Calculated properties

ordered Cd0.625Zn0.375S0.875Te0.125 (Cm), neutral O interstitial, 32-atom supercell by r2SCAN meta-GGA → maximum host-atom displacement 0.549 Å
Hg3Cd3S5Se (P1), neutral S self-interstitial, 36-atom supercell by r2SCAN meta-GGA → maximum host-atom displacement 0.946 Å